Simulation summary

Crystal & Symmetry & System & Theory & Result \\
\hline
L12 TaRh3 & Pm-3m & +1.2% uniaxial strain along [001] & WC & N(E) within ~0.2 eV of E$_{F}$ 0.537 states/eV per atom; average band velocity magnitude at E$_{F}$ 5.248 10⁵ m/s \\
PbSiP2 & I-42d & - & LDA & N(E) within ~0.2 eV of E$_{F}$ 0.027 states/eV per atom \\
WNbS4 & P-6m2 & - & rVV10 & N(E) within ~0.2 eV of E$_{F}$ 0.484 states/eV per atom \\
YSc3Zn4 & P4/mmm & - & HSE06 & N(E) within ~0.2 eV of E$_{F}$ 0.591 states/eV per atom \\
WRu2Si & P4/mmm & - & r2SCAN & N(E) within ~0.2 eV of E$_{F}$ 0.508 states/eV per atom; average band velocity magnitude at E$_{F}$ 5.711 10⁵ m/s; Drude plasma energy ħω_p averaged over directions 6.243 eV; intraband plasma frequency ω$_{p}$ (E ∥ ab) 7.117 eV; ħω_p,c 3.954 eV; direction-averaged resistivity scaling figure of merit (ρ$_{0λ}$) 8.687 10⁻¹⁶ Ω m² \\
vanadium(II) sulfide (VS) & Pnma, #62 & +0.75% shear strain between [001] and [100] & r2SCAN & N(E) within ~0.2 eV of E$_{F}$ 0.869 states/eV per atom; E$_{strain}$ 0.294 meV per atom; shear stress τ 0.919 GPa \\
SrAu$_{3}$ & R-3m, #166 & - & vdW-DF-cx & N(E) within ~0.2 eV of E$_{F}$ 0.301 states/eV per atom; average band velocity magnitude at E$_{F}$ 8.418 10⁵ m/s \\
In$_{2}$GaPBi$_{2}$ & P3m1, #156 & - & r²SCAN+D3(BJ)-ATM & N(E) within ~0.2 eV of E$_{F}$ 0.092 states/eV per atom \\